compound	symmetry	functional	result
CaFeIr	Imma	r²SCAN	Fe-projected spin moment magnitude from a calculation with spin-orbit coupling 2.99 μ_B
LiV2O4	R-3m	r2SCAN+U	imaginary part of the dielectric constant due to interband transitions at 0.5 eV 20; imaginary part of the dielectric constant due to interband transitions at 0.75 eV 7.9; imaginary part of the dielectric constant due to interband transitions at 1 eV 5.5; imaginary part of the dielectric constant due to interband transitions at 1.25 eV 5.3; imaginary part of the dielectric constant due to interband transitions at 1.5 eV 3.6; imaginary part of the dielectric constant due to interband transitions at 2 eV 0.66
Sr6Rh2Au	P-31m	r²SCAN	unscreened plasma frequency 2.15 eV; root-mean-square Fermi velocity 3.34 ×10⁵ m/s; electrical resistivity times electron MFP 38.5 ×10⁻¹⁶ Ω m²; ω_p,min 2.06 eV; maximum plasma energy ħω_p 2.19 eV; resistivity × MFP along the best axis 38.2 ×10⁻¹⁶ Ω m²
La4YSb5	I4/m	r2SCAN+rVV10	Sb 5p electron count per atom (filled states) 3.8; mean energy of the filled antimony 5p states measured from the Fermi level -1.74 eV